DFT results

At the r2SCAN+rVV10 level, MgSn2Bi (space group #11) shows a product of resistivity and electron mean free path along the least favourable axis of 30.7 ×10⁻¹⁶ Ω m². According to r2SCAN+rVV10, BaCuSe2 (space group #129) has an imaginary part of the interband dielectric function at 3 eV of 1.7 and an imaginary part of the interband dielectric function at 5 eV of 9.8. According to DFT-r2SCAN, MgCu4Al (space group #216) has a Cu–Cu nearest-neighbor distance of 2.41 Å, a shortest Cu–Al bond length of 2.84 Å and a shortest Mg–Cu bond length of 2.84 Å. At the DFT-r2SCAN level, SmYb4O(BO3)3 (space group #8) shows a mean Sm Bader volume of 15.9 Å^3, a mean Yb Bader volume of 14.7 Å^3, a mean B Bader volume of 1.7 Å^3 and a mean O Bader volume of 14.9 Å^3. According to r2SCAN+rVV10, Sr2NiCuSb2 (space group #187) has an average volume per atom of 25.4 Å^3/atom. At the DFT-r2SCAN level, Al3O4F (space group #9) shows a shear modulus of 124 GPa, a Young's modulus of 308 GPa, a Poisson coefficient of 0.25, a crystal density of 3.81 g cm⁻³, a bulk modulus (K) of 203 GPa and an A^U of 0.14. At the DFT-HSE06 level, Rb3LiTi7O16 (space group #1) shows a computed energy gap of 4.58 eV. At the DFT-r2SCAN level, ScCo2RhC (space group #123) shows a solar absorptance αs (opaque) of 48 %, a daylight transmittance of a 10 nm film of 21 %, a width of the hyperbolic frequency range of 0.00 eV and an average interband ε₂ between 800 and 2500 nm of 29. At the DFT-r2SCAN level, Ru3Pt (space group #187) shows a N_4d(EF) of Ru in states/(eV·Ru atom) of 0.67 and a N_5d(EF) of Pt in states/(eV·Pt atom) of 0.82. At the r2SCAN+rVV10 level, Co2Se2ICl (space group #25) shows a mean Co Bader volume of 10.4 Å^3, a mean Se Bader volume of 21.6 Å^3, a mean I Bader volume of 37.7 Å^3 and a mean Cl Bader volume of 26.9 Å^3. At the r2SCAN+rVV10 shifted to the HSE06 gap level, RbCuBr2F (space group #11) shows an index of refraction for 589 nm light polarized perpendicular to the bc-plane of 1.87, a refractive index n in the crystallographic c direction at λ = 589 nm of 2.01 and an index of refraction for b-polarized light (589 nm) of 2.66. At the DFT-r2SCAN level, Sc4InSbO (space group #63) shows a density of states at the Fermi level with spin-orbit coupling of 0.52 per eV per atom. At the r2SCAN+rVV10 level, C8H9BF5NS (space group #2) shows a shortest H–N bond length of 1.02 Å, a shortest C–H bond length of 1.09 Å, a shortest H–B bond length of 1.20 Å, a shortest C–F bond length of 1.33 Å, a C–C nearest-neighbor distance of 1.38 Å and a shortest C–S bond length of 1.76 Å. According to r2SCAN+U, MgV2O4 (space group P-1) has a Mg-site Vzz of -1.27 ×10²¹ V/m², an EFG asymmetry parameter η at the Mg site of 0.12, a size of the Mg NMR quadrupolar coupling CQ of 6.12 MHz, a highest Mg NQR frequency of 1.83 MHz, a V-site Vzz of -6.81 ×10²¹ V/m² and an EFG asymmetry parameter η at the V site of 0.80. At the DFT-HSE06 level, RbPb2PuBr8 (space group P2/m) shows a computed energy gap of 3.29 eV. At the DFT-r2SCAN level, Rh2AuZn9 (space group #123) shows an electronic DOS at the Fermi energy of 0.28 per eV per atom. At the r2SCAN+rVV10 level, Cs2PaCl2F4 (space group #12) shows an electron DOS mass mde of 17 m₀, a CB effective density of states at 300 K of 1.7e+21 cm⁻³, a ΔE to next CB (same spin) of 0.17 eV, an opposite-spin CB edge relative to the overall CB minimum of 0.32 eV, a hole density-of-states effective mass of 18 m₀ and an effective density of states in the valence band at 300 K of 1.9e+21 cm⁻³. According to DFT-r2SCAN, MgAg2In (space group #225) has a number of electrons in occupied 4d states per Ag atom of 9.8, a centroid of the occupied Ag 4d PDOS (EF = 0) of -5.61 eV, a number of electrons in occupied 5s states per In atom of 1.4, a centroid of the occupied In 5s PDOS (EF = 0) of -6.29 eV, a number of electrons in occupied 5p states per In atom of 3.2 and a centroid of the occupied In 5p PDOS (EF = 0) of -3.13 eV. According to DFT-r2SCAN, WRh5 (space group #65) has a wavelength at the reflectance minimum of 390 nm and a dip reflectivity R_dip of 70 %. At the DFT-r2SCAN level, SrAg5Ga7 (space group Imm2) shows a Bader partial charge averaged over Sr sites of 1.37 e, a Bader partial charge averaged over Ag sites of -0.30 e and a Bader partial charge averaged over Ga sites of 0.02 e. At the DFT-r2SCAN level, Fe2C (space group Pbcn) shows an average volume per atom of 9.5 Å^3/atom. According to DFT-r2SCAN, CsRbIrF6 (space group #149) has an electron DOS mass mde of 9.0 m₀, a CB effective density of states at 300 K of 6.8e+20 cm⁻³, a ΔE to next CB (same spin) of 2.89 eV, an opposite-spin CB edge relative to the overall CB minimum of 2.73 eV, a hole density-of-states effective mass of 24 m₀ and an effective density of states in the valence band at 300 K of 3e+21 cm⁻³. At the r2SCAN+rVV10 level, RbAuBrCl2 (space group #12) shows a hole effective mass along [010] of 0.32 m₀, a hole effective mass mh* at 13° from [001] of 0.51 m₀ and an effective mass of holes at 13° to the bc-plane normal of 1.5 m₀. At the DFT-r2SCAN level, ScWRh6 (space group P4/mmm) shows a spectral reflectance R(λ) at 450 nm of 62 %, a spectral reflectance R(λ) at 550 nm of 67 %, a spectral reflectance R(λ) at 633 nm of 68 % and a spectral reflectance R(λ) at 650 nm of 67 %.